Computed values

We ran SOGGA on Al6 Ga1 Hf4 Zn5 in Cm (far pair) (remark: doubtful: the average over energy may be far from the value at the Fermi level itself, and can even change the other way) and found that its electronic density of states near the Fermi level (within about 0.4 eV) is 0.276 states/eV per atom.
We ran r2SCAN on an oxygen-for-nitrogen substitution (O_N) in B2 La3 N4 in Immm (1 in 16) and found that its electronic density of states near the Fermi level (within about 0.4 eV) is 0.137 states/eV per atom.
When a lead-for-bismuth substitution (Pb_Bi) (12-fold site) in Ba2 Bi5 Ga1 in I4mm (1 in 20) is calculated with TM (remark: doubtful), the electronic density of states near the Fermi level (within about 0.4 eV) is 0.487 states/eV per atom.
We ran HSE06 on Ga1 In1 in Cmmm and found that its electronic density of states near the Fermi level (within about 0.4 eV) is 0.386 states/eV per atom and its enthalpy of mixing ΔH_mix with respect to pure I4/mmm indium and I4/mmm gallium is 33.22 meV atom⁻¹.